HfZrO4 in No. 2, Ca incorporated on the Hf sublattice, an ordered alloy
functional: r2SCAN with HSE06 band edges
remark: a further charge may be stable
highest thermodynamically stable charge state: 0.00 e
q_min (lowest stable charge state): -2 e

rhombohedral perovskite LaAlO3, P interstitial
functional: r2SCAN with HSE06 band edges
remark: a lower state may be missing
highest thermodynamically stable charge state: 5 e
q_min (lowest stable charge state): -1 e

cubic Al8SbAs7 in No. 216, B incorporated on the Sb sublattice, an ordered alloy
functional: DD-RSH-CAM
remark: a further charge may be stable
highest thermodynamically stable charge state: 0.00 e
q_min (lowest stable charge state): -2 e

cubic InAl3As4 in No. 215, Re incorporated on the In sublattice, an ordered alloy
functional: DD-RSH-CAM
remark: a charge may not be stable
highest thermodynamically stable charge state: 2 e

alpha-As2Te3 in C2/m, Pb on As's site, on the 4i site with 3 Te neighbours at a mean 2.67 Å
functional: DD-RSH-CAM
remark: a charge may not be stable; a further charge may be stable; this method missed its lab check
highest thermodynamically stable charge state: 1 e
q_min (lowest stable charge state): -1 e

zinc-blende ZnS in F-43m, Bi on S's site
functional: DD-RSH-CAM
remark: this method missed its lab check
highest thermodynamically stable charge state: 3 e
q_min (lowest stable charge state): -1 e

triclinic Ge4SeS3 in No. 2, Rh incorporated on the Ge sublattice, an ordered alloy, on the 2i site with 2 S + 1 Se neighbours at a mean 2.48 Å
functional: r2SCAN+rVV10 with HSE06 band edges
remark: a lower state may be missing
highest thermodynamically stable charge state: 1 e
q_min (lowest stable charge state): -3 e

cubic Ga3AlP4 in No. 215, Rh incorporated on the Al sublattice, an ordered alloy
functional: r2SCAN with HSE06 band edges
remark: a charge may not be stable; a further charge may be stable
highest thermodynamically stable charge state: 2 e
q_min (lowest stable charge state): -2 e